DFT results

* ordered Zr0.2Ti0.8N(001) in I4/m, #87, film 6.5 angstroms in thickness: r²SCAN workfunction 2.60 eV
* tantalum(IV) carbide (TaC), slab cut parallel to the (110) plane, t ≈ 8 Å, outermost Ta atoms replaced with Nb: GGA-PBEsol (remark: doubtful) N(E) within ~0.2 eV of EF 0.478 states/eV per atom
* Sc2In2AlN5 in Imm2, (010) surface, 4.5 Å film: GGA-PBEsol mean nearest-neighbour (NN) spacing 2.160 Å, geometric slab thickness excluding atomic radii 2.615 Å, separation of the closest pair of atoms 2.010 Å
* ordered In0.5Ga0.5Se, In-site Zn (ZnIn) in a sheet, 1 in every 9 substituted: r²SCAN (remark: doubtful) total spin moment per cell 1 Bohr magnetons
* ordered Mg0.25Zn0.75O in Cm, #8: r²SCAN electron effective mass m* 0.25 mₑ
* W2SnHfO10 in Pm, #6: PET-MAD-S 1.6 (machine-learned potential) atomic volume 12.9 A^3/atom
* ordered W0.6Mo0.4, slab cut parallel to the (100) plane, approximately 13 Å thick, {211} in cubic notation, with ruthenium replacing the outermost tungsten: WC N(E) within ~0.2 eV of EF 0.915 states/eV per atom
* AgCl in R-3m, under -3% of biaxial strain in the (111) plane: PBE+D2 calculated maximum bandgap in the neighbourhood of the Fermi energy 0.835 eV, calculated occupied-unoccupied gap 0.835 eV [measured: unstrained AgCl (Fm-3m): band gap = 3.2 eV (indirect)]
* ordered Hf0.6Zr0.4N in Immm, #71: revTPSS (remark: doubtful: it includes the strain energy of another functional's geometry) ΔHf -1.86 eV per atom
* Ga3Ti(111) in Pm-3m, #221, film 9.1 angstroms in thickness: WC N(E) within ~0.2 eV of EF 0.374 states/eV per atom
* NbTi4N5 in C2/m, #12, neutral N vacancy (VN) (next to 2 Nb and 4 Ti), 30-atom supercell, referenced to the pure elements: GGA-PBE E_form 2.15 eV
* V2CB(110) in P4/mmm, #123, film 6.3 angstroms in thickness: LDA workfunction 4.93 eV
* ordered Ta0.8Nb0.2C in C2/m, #12: PET-OMAD-S (machine-learned potential) shear modulus (VRH average) 153.5 GPa, E_VRH 393.6 GPa
* CoMn in P-6m2, #187: WC (remark: doubtful: it includes the strain energy of another functional's geometry) ΔHf -0.01 eV per atom
* CdZnO2 in P3m1, neutral Cd-on-Zn antisite (site 2 of 2), 32-atom cell, from the pure elements: PET-OMat-S (machine-learned potential) E_form 0.80 eV
* ordered LaGa0.5Al0.5O3(11-20) in R-3, #148, film 8.1 angstroms in thickness: LDA mean nearest-neighbour (NN) spacing 1.960 Å, geometric slab thickness excluding atomic radii 7.395 Å, separation of the closest pair of atoms 1.809 Å